We ran r2SCAN+rVV10 on tricarbonyl(trimethylenemethane)ruthenium adsorbed on a full inhibitor layer of trimethylamine (bound by NMe3 → C3H8N* + ½ H2; 3.2 per nm²), less one molecule per cell, on bare ruthenium(0001) (supercell area of 1.57 nm²) (remark: it binds more strongly between the inhibitors) and found that its shortest distance from the molecule's H to the surface's Ru is 3.02 Å, its height of the precursor's Ru above the undisturbed layer's top heavy atom is 2.1 Å and its net Bader charge of the adsorbed molecule is -0.09 e.